DFT results

Compound; Space group; Case; Functional; Remark; Result; measured
CsPbBr₂Cl; P4/mmm; -; WC; doubtful: it includes the strain energy of another functional's geometry; ΔE_mix vs. Pm3̄m CsPbBr₃ and Pm3̄m CsPbCl₃ 1.169 meV/atom; -
AlSe; C2/m; 2D sheet, 2-layer stack; r²SCAN+D4; -; VBM depth below vacuum 5.21 eV; -
(112̄0) NiAl₃ surface; R3̄m; thickness t = 7.1 Å; GGA-PBEsol; -; "mean nearest-neighbour distance 2.477 Å; separation of the film's two opposite outermost atomic planes 5.652 Å; shortest nearest-neighbor distance 2.315 Å"; -
ScHf₃; -; film with its surfaces parallel to the (0001) planes, film thickness ~10 Å; GGA-PBE; -; workfunction 4.19 eV; -
AlTaO₄; I4₁md; -; GGA-PBEsol; doubtful; electron band mass 1.15 m0; -
(010) ordered Hf₀.₅Ti₀.₅Si₂ surface; Amm2; thickness t = 7.2 Å; LDA; -; workfunction 4.72 eV; -
(112̄0) ordered FeSe₀.₅Te₀.₅ surface; P6̄m2; thickness t = 7.8 Å; GGA-PBEsol; -; "N(E) within ~0.2 eV of E_F 1.135 states/eV per atom; degree of spin polarisation around E_F -31.72 %; highest spin magnetic moment among all atomic sites 1.580 μB"; -
CdPbO2; P21/m; (010) surface, 4.0 Å film; GGA-PBE; -; electron affinity χ 2.74 eV; -
rutile-type RuO₂; -; substitutional gallium impurity at the ruthenium site, site fraction 1/8; GGA-PBE; doubtful: it includes the strain energy of another functional's geometry; ΔE_sub -1.04 eV; -
BiSb₃SeS₂Te₃; Cm; -; PBE+D3(BJ); -; ΔE_mix vs. R3m BiSb₃Se₃Te₃ and R3m BiSb₃S₃Te₃ -1.202 meV/atom; -
(100) Ni₃Te₂ surface; P2₁/m; thickness t = 12.2 Å; LDA; -; workfunction 4.63 eV; -
(010) VCoSi surface; Pnma; thickness t = 7.1 Å; PET-OMat-S (machine-learned potential); -; E_surf 2.84 J/m^2; -
(0001) α-quartz SiO₂ surface; P3₁21; thickness t = 7.3 Å; HSEsol; -; electron affinity χ 4.51 eV; SiO2 (amorphous): electron affinity = 0.9 eV (300 K, approximate)
(001) Li₄PH surface; I4₁/a; thickness t = 12.1 Å; MS2; -; calculated E_gap 1.65 eV; -
BiSb₃Se₂Te₄; -; 2D sheet; HSE06@PBE; -; calculated E_gap 1.02 eV; -
LaYTa2O8; C2; -; HSE06@PBE; -; "calculated max. energy gap near E_F 5.852 eV; calculated HOMO-LUMO energy gap ΔE_HL 5.852 eV"; -
TiVO₃; R3̄; substitutional manganese impurity at the vanadium site, site fraction 1/8; GGA-PBEsol; -; "calculated max. energy gap near E_F 0.210 eV; calculated HOMO-LUMO energy gap ΔE_HL 0.210 eV"; -
In₃GaP₂Sb₂; Fmm2; -; PET-MAD-S 1.6 (machine-learned potential); -; incompressibility 54 GPa; -
(112̄0) ordered Ga₀.₅In₀.₅Sb surface; P3m1; thickness t = 4.4 Å; GGA-PBE; -; VBM depth below vacuum 5.06 eV; -
HfSn4S10; C2/m; sheet, 1 layer; MACE-MPA-0+D3(BJ) (machine-learned potential); -; formation energy per atom -0.67 eV atom⁻¹; -
BeFeCo₂; Fm3̄m; -; GGA-PBEsol; -; formation energy per atom -0.16 eV atom⁻¹; -
Bi4Sb4Se3STe8; -; sheet; GGA-PBE; doubtful; VBM depth below vacuum 4.07 eV; -
In6Al4As8SbP; P1; -; GGA-PBEsol; -; average distance from P to its 4 nearest neighbors 2.458 Å; -
SrCH₂O₃Cl; C2/m; -; HSE06@PBE; -; calculated E_gap 5.34 eV; -